Task: estimate the r2SCAN+rVV10 result for a Cl atom (in Cl4W; bonded to W, and to Ru of the surface) of reacted WCl6 (split into Cl4W (on Al and Ru) and 2 × Cl (on Al and Ru)) on clean RuAl(110) slab (1.00 nm⁻² coverage) (remark: other products may be lower).
Answer: r(Cl-W) 2.41 Å, adsorbate–surface Cl–Ru bond length 2.44 Å and perpendicular height above the outermost heavy atom of the adsorbate-free substrate 2.6 Å

Task: estimate the r2SCAN+rVV10 result for a Cl atom (in Cl3OW; bonded to W, and to Ru of the surface) of reacted WOCl4 (split into Cl3OW (on Ru) and Cl (on Ru)) on adsorbate-free Ru (0001) facet (0.99 nm⁻² coverage) (remark: other products may be lower).
Answer: r(Cl-W) 2.36 Å, adsorbate–surface Cl–Ru bond length 2.42 Å and perpendicular height above the outermost heavy atom of the adsorbate-free substrate 2.5 Å